According to DFT-r2SCAN, the Bᵢ defect in cubic Y₄Rh₃Pt₉ (space group Pm3̄m, cubic) has an Eb of one added B atom of 3.18 eV, a relaxation volume of one B interstitial of 5.2 Å^3 and a change in total magnetization of the cell upon insertion of one B atom of 3.68 Bohr magnetons.